DFT results

When Al₀.₆₇Sc₀.₃₃N:Si with compensating cation vacancies, layered hexagonal with the layers fixed flat, cation-site fractions 6.25% Si and 2.08% vacant (cell and ions relaxed to zero stress, single Al₂₈Sc₁₆Si₃N₄₈ SQS cell) is calculated with r2SCAN+rVV10, the average QTAIM atomic charge of Al is 2.51 e, the average QTAIM atomic charge of Sc is 1.88 e, the average QTAIM atomic charge of Si is 3.11 e and the average QTAIM atomic charge of N is -2.28 e.

We ran scalar-relativistic ωB97M-V on a neutral Fe atom interacting with a neutral Nb atom in vacuum (lowest electronic state found, head-on collision, vs. center-of-mass energy) (remark: not checked against measurements) and found that its minimum internuclear distance at a collision energy of 1000 eV is 0.594 angstrom and its minimum internuclear distance at a collision energy of 3000 eV is 0.4131 angstrom.

We ran rev-vdW-DF2 on Al(CH₂CHCH₂)I₂ adsorbed on the Al/Ir termination of IrAl(110) and found that its shortest Al–Ir bond length between adsorbate and surface is 2.38 angstrom, its nearest-neighbor distance from adsorbate Al to surface Al is 3.12 angstrom, its shortest C–Ir bond length between adsorbate and surface is 2.25 angstrom, its shortest I–Ir bond length between adsorbate and surface is 2.78 angstrom, its Al–C bond length in the adsorbate is 1.99 angstrom and its maximum C-C bond length within the adsorbate is 1.50 angstrom.

We ran harmonic transition-state theory on RPBE//rev-vdW-DF2 on the surface reaction CH₃CH₂NHCH₃_ads → CH₃CHNHCH₃_ads + H_ads on NiSi(111), Ni/Si termination (remark: a much lower path may exist; no saddle was found on the path) and found that its 200 °C forward rate constant, log10(k/s⁻¹) is 3.8, its 300 °C forward rate constant, log10(k/s⁻¹) is 5.8, its 400 °C forward rate constant, log10(k/s⁻¹) is 7.2, its base-10 logarithm of the per-site reverse rate constant in s⁻¹ at 300 °C and unit coverages is 3.8 and its log10 γ at 300 °C, γ = reaction probability per gas-surface collision is -6.5.

When an N dangling bond bonded to three Ga, close to the interface of SiO₂ on polar Al₀.₂₅Ga₀.₇₅N faces (1.1 Å from the SiO₂/N-face Al₀.₂₅Ga₀.₇₅N(0001̄) interface (interface 2), on the Al₀.₂₅Ga₀.₇₅N side) is calculated with HSE06 (remark: one site in one model; shallow levels aren't counted), the most stable defect charge state with the Fermi energy at the valence-band maximum of Al₀.₂₅Ga₀.₇₅N is 0.00 e and the favored charge state under n-type-limit conditions, E_F = E_C of Al₀.₂₅Ga₀.₇₅N is -1 e.

When the gas-phase ion-pair formation e⁻ + ZnMe(dmae) → ZnMe⁻ + dmae⁺ (rearranged) + e⁻ (dmae: 2-dimethylaminoethoxo) is calculated with PBE0-D3(BJ)//ωB97X-D3(BJ) (remark: not checked against measurements), the thermochemical threshold at 0 K is 8.23 eV.

We ran HISS on an O vacancy with added 2 H near the interface of nitrided SiO2 on the polar faces of 4H-SiC (0.9 Å into the amorphous SiO2 from interface 1, the Si face, (0001), of 4H-SiC against nitrided SiO2) (remark: one site in one model; not checked against measurements) and found that its reaction energy ΔE for passivation with H₂ molecules as the atom reservoir (ΔE < 0 if exothermic, E_F at midgap in 4H-SiC) is -1.37 eV.

When the (Si_{C}–Hᵢ) defect complex in 4H-silicon carbide (4H polytype, charge 0, spin 1/2, on the hexagonal site of C, about Cs symmetry, nucleus: Si with 3 C at 1.85 to 1.88 Å and 1 Si at 2.19 Å, 3.81 Å from the atom with the most spin) is calculated with r2SCAN on HSE06 geometries (remark: this charge is never the stable one), the Voronoi spin population of the atom is 0.138 electrons.

When the gas-phase dissociative electron attachment e⁻ + W(CF3)F5 → WF5 + CF3⁻ is calculated with ωB97M-V//ωB97X-D3(BJ) (remark: not checked against measurements), the thermochemical threshold at 0 K is -0.14 eV.

We ran ωB97X-D3(BJ) on the vapor-phase conversion of TiI₄ and BCl₃ into TiClI₃ and BCl₂I by exchange of ligands and found that its S(TS) − ΣS(isolated starting reactants) at 298 K and 1 bar for step 2 of 2 on the singlet path is -154.7 J/(mol K) and its vibrational zero-point term in H(TS) − H(separated reactants) for elementary step 2 of 2 along the singlet route is -0.7 kJ/mol.

We ran HSE06 on r2SCAN geometries on an O atom (bonded to 1 In, 1 Ga and 1 Zn; 2.97 Å from the defect) at interstitial H (charge -1; as H on metal; nearest metals In at 1.9 Å, In at 2.1 Å, In at 3.0 Å, Zn at 3.3 Å and Ga at 3.6 Å) in amorphous phase of In-Ga-Zn-O with 4:2:3 cation stoichiometry (remark: such values missed their lab check; a learned potential made the glass; usually not the lowest form at this charge; the sign means little, as η is near 1) and found that its ¹⁷O C_Q is 4.84 MHz.

We ran HSE06 on wurtzite Al₀.₈₃Sc₀.₁₇N alloyed with La at 12.5% of the cation sites (cell and ions relaxed to zero stress, single Al₃₄Sc₈La₆N₄₈ SQS cell) and found that its static k value perpendicular to the c-axis at fixed strain is 10.98 and its static k value along c at fixed strain is 14.46.

We ran r2SCAN on HSE06 geometries on F on O's site next to a vacancy of O in α-Al2O3 [R-3c] (charge 0, spin 1/2, about C1 symmetry, nucleus: Al with 4 O at 1.84 to 1.97 Å and 1 F at 2.07 Å, 2.62 Å from the atom with the most spin) and found that its Voronoi spin population of the atom is 0.233 electrons.

When the (Li_{Zn}–Vac_{In}) defect complex in IGZO [P2/m] (cation-ordered structure, In site coordinated by 6 O, average distance 2.19 Å, total magnetic moment 2 μB for q = 0 and 1 μB for q = -1) is calculated with DD-r2SCAN (remark: the same atoms are lower as another defect; such barriers missed their lab check, and real ones can be far lower), the nonradiative electron capture barrier in the Marcus approximation, charge state 0 before capture is 0.26 eV and the activation barrier for capture of a hole at charge -1, Marcus model is 0.05 eV.

When decohesion at a (111) layer of interstitial hydrogen atoms in copper [Fm3̄m] (Γ_H = 18.09 nm⁻² (1 per primitive 2D cell), cell charge q = 0, cleaved between atomic planes spaced by 2.06 Å) is calculated with r²SCAN, the rigid-body separation energy E_sep at a crack opening of 2.2 Å is 1.943 J/m2 and the energy per unit area to pull the two halves far apart without relaxation is 2.108 J/m2.

When H_i defect in amorphous In-Zn oxide, cation ratio In:Zn = 2:1 (charge -1, H coordinated by 2 In (1.82 Å, 2.10 Å), nearest-neighbour O of H at 2.42 Å) is calculated with r²SCAN (remark: a learned potential made the glass; this method's wavenumbers just missed their lab check), the highest harmonic vibrational frequency of H is 1505 cm⁻¹ and the q_Bader(H) is -0.44 e.

When β-molybdenum monoboride [Cmcm] is calculated with RPBE + Boltzmann transport (remark: the same calculation in r2SCAN missed its lab check), the phonon-limited electrical resistivity along a at 373 K is 23.2 uOhm cm, the phonon-limited electrical resistivity along b at 373 K is 18.4 uOhm cm, the ρ_c(373 K), phonon-limited is 15.7 uOhm cm and the direction-averaged phonon-limited resistivity at 373 K is 18.6 uOhm cm.

We ran r2SCAN-D4//ωB97X-D3(BJ) on the gas-phase dissociative ionization e⁻ + ZnH(SiMe3) → ZnH⁺ + SiMe3 + 2 e⁻ (remark: not checked against measurements) and found that its thermochemical threshold at 0 K is 10.79 eV.

We ran PBE0-D3(BJ)/SMD//B3LYP-D4 on the aqueous reaction of H₃PO₄ with Si(NH₂)₂F–NH₂ (a molecular model of silicon nitride) to cleave the Si–N linkage (3 additional explicit water molecules, 1 M etchant, associative mechanism) (remark: this method missed its lab check; the change with temperature is unreliable; ωB97M-V's Si-N barriers are far below those from measured etch rates) and found that its base-10 logarithm of the per-bond Eyring rate in s⁻¹ at 80 °C and an etchant concentration of 1 mol L⁻¹ is 6.3 and its base-10 logarithm of the per-bond Eyring rate in s⁻¹ at 160 °C and an etchant concentration of 1 mol L⁻¹ is 7.8.

When the reaction O-H* + Ru(tmm)(CO)3 → O-Ru(CO)3(tmm·H)* (Ru(tmm)(CO)3 = tricarbonyl(trimethylenemethane)ruthenium) at a full inhibitor layer of aniline (bound by aniline + OH* → C6H6N* + H2O; 2.7 per nm²), less one molecule per cell, on a-TiO₂ (4.1 OH/nm²) (at a gas pressure of 10 Pa, in a 1.46 nm² simulation cell) is calculated with transition-state theory on HSE06-D3(BJ)//r2SCAN+rVV10 (remark: not checked against measurements; an unconfirmed saddle; one patch of a glass that a learned potential made; the product can fall back, so it assumes a further step that takes 1 s; with estimated vibrations), the log10 of net reaction events per site per second at 150 °C, disregarding competing reactions is -4.0, the log10 of net reaction events per site per second at 250 °C, disregarding competing reactions is -5.9 and the log10 of net reaction events per site per second at 350 °C, disregarding competing reactions is -7.2.

When gaseous BMe2(NEtMe) is calculated with PBE0-D3(BJ), the B-C bond length (central atom to ligand) is 1.586 angstrom, the B-N bond length (central atom to ligand) is 1.405 angstrom, the IAO net atomic charge on the central boron atom is 0.32 e and the Bader charge of the central B atom is 2.05 e.

When Zn on In's site in free-standing monolayer InSe is calculated with dielectric-dependent range-separated hybrid r2SCAN (remark: such values missed their lab check), the (0/+) thermodynamic transition level above the valence band edge is 1.05 eV, the (0/+) thermodynamic transition level below the conduction band edge is 2.13 eV, the ε(+1/0) vs. vacuum is -5.90 eV, the (-/0) thermodynamic transition level above the valence band edge is 1.52 eV, the (-/0) thermodynamic transition level below the conduction band edge is 1.65 eV and the ε(0/-1) vs. vacuum is -5.42 eV.

We ran r²SCAN on the N-for-O substitution in amorphous In-Zn oxide with 1 In to every 1 Zn (avg. over sites) (remark: a learned potential made the glass; not checked against measurements, and a related check on crystals missed; a single hole may be bound too weakly) and found that its (0/+) thermodynamic transition level below the conduction band edge is 0.47 eV, its (-/0) thermodynamic transition level below the conduction band edge is 0.19 eV, its (0/+) thermodynamic transition level above the valence band edge is 0.42 eV and its (-/0) thermodynamic transition level above the valence band edge is 0.71 eV.

We ran r2SCAN on r2SCAN+rVV10 geometries on a C atom (in C4F4; bonded to 2 C, and to Zr of the surface) of reacted hexafluorobutadiene (split into C4F4 (on O and Zr) and 2 × F (on Zr)) on clean monoclinic ZrO₂(1̄11) surface (adsorbed at a surface density of 0.75 × 10¹⁴ per cm²) (remark: other products may be lower; less sure, as electrons probably drifted into a level that the hole pulls down) and found that its Q_Bader of C (final state, incl. core-hole charge) is -1.11 e and its Bader electron gain ΔN of the adsorbate in response to core ionization (overestimates the transferred charge) is 0.41.